amorphous HfO2 with 6.7 OH per nm², reaction [C6H6N]* + Hf(OiPr)4 → OiPr* + [C6H6N]Hf(OiPr)3 (Hf(OiPr)4 = tetraisopropoxohafnium) at a full inhibitor layer of aniline (bound by aniline + OH* → C6H6N* + H2O; 4.2 per nm²), less one molecule per cell,, 1.19 nm² cell | optB88-vdW//r2SCAN+rVV10 (remark: not checked against measurements; crowded by its periodic images; from a constrained structure, not a true saddle; one patch of a glass that a learned potential made) | activation barrier (from the adsorbed state) 0.63 eV